Computed values

compound & case & theory & remark & contribution of the assigned motion to the band [%] \\
\hline
(101) surface of α-cristobalite SiO$_{2}$ with 4.9 Q³ silanols/nm² & band of the skeletal bend at C bonded to Mo and O (mixed with the skeletal bend at Mo bonded to five C and O; the 3rd highest in wavenumber of 4 such; one mode per cell) at the reacting site after the step Mo(CO)6 → Mo(CO)5* + CO, 1.6 nm² cell & r2SCAN+rVV10 & the product may have lower forms & 61 \\